formula  symmetry  system  theory  result
Ni₉PdSb₂  P4/mmm  121Sb Mössbauer spectrum  r2SCAN  Sb Mössbauer isomer shift with respect to InSb 3.07 mm/s; quadrupolar coupling constant at the Sb nucleus -0.11 mm/s; Sb-site Vzz 0.25 ×10²¹ V/m²; antimony electric field gradient (EFG) asymmetry parameter 0.00
TaNb10  C2/m  -  r2SCAN  formation energy from the elements 0.00 eV per atom
C₃₄H₂₆  P-1  -  r2SCAN+rVV10  distance to the convex hull 163 meV/atom; cohesive energy Ec 5.36 eV per atom; crystallographic density Dx 1.29 g/cm³
TlLuBeS₃  Cmcm  -  HSE06  theoretical energy band gap 3.04 eV
Ag₂Au₃Al  Cmmm  -  r2SCAN  optical dielectric constant (real part, 633 nm) -15; ε″(633 nm) 8.4
ZrRhGa₂  Cmcm  -  r2SCAN  density of electronic states at εF 0.43 per eV per atom
CoMnN₂  I-42d  -  r2SCAN  logarithmic volume derivative of the magnetic moment 1.76; bulk modulus 170 GPa
Ba₃V₂O₃S₄  P6₃  -  r2SCAN  electron effective mass for density of states calculations 6.1 m_e; effective DOS Nc (T = 300 K) 3.7e+20 per cm³; energy offset of the next same-spin conduction band 0.21 eV; separation between Ec↑ and Ec↓ 0.52 eV; mh* 2.2 m_e; mdh* 6.7 m_e
TbPdGa  Pnma  -  r2SCAN  shear modulus 25.3 GPa; elastic modulus (E) 70.3 GPa; negative ratio of transverse to axial strain 0.39; crystallographic density Dx 9.47 g/cm³; bulk modulus 102 GPa; universal anisotropy 1.6
Sc₃Mg₄Ag  P4/mmm  -  r2SCAN  elastic constant C11 73.7 GPa; elastic constant C12 43.3 GPa; elastic constant C13 47.5 GPa; elastic constant C33 64.3 GPa; elastic constant C44 50.9 GPa; elastic constant C66 57.5 GPa
FrLiS  P4/nmm  -  r2SCAN+rVV10  S-site Vzz 0.66 ×10²¹ V/m²; sulfur electric field gradient (EFG) asymmetry parameter 0.00; magnitude of CQ(S) 1.10 MHz; max. NQR freq. (S) 0.552 MHz
K₄CuSi₂O₇  P-1  -  r2SCAN  theoretical energy band gap 1.71 eV